Simulation summary

compound & case & functional & remark & log10 of the rate coefficient for desorption of the gaseous product in s⁻¹ at 250 °C & log10 of the reaction probability per surface collision at 250 °C \\
\hline
methylated amorphous SiO$_{2}$ with 2.8 Si-CH$_{3}$/nm² and 1.4 OH/nm² (model of SiOCH) & reaction O-H* + Ru(EtCp)2 → O-Ru(EtCp)* + EtCpH (Ru(EtCp)2 = bis(ethylcyclopentadienyl)ruthenium) at a full inhibitor layer of (dimethylamino)trimethylsilane (bound by SiMe3(NMe2) + H* → SiC3H9* + C2H7N; 0.7 per nm²), 1.45 nm² periodic slab, gas held at 10 Pa & transition-state theory on r2SCAN+rVV10 & not checked against measurements; one patch of a glass that a learned potential made; the slab may have a lower form; with estimated vibrations & 6.6 & -23.3 \\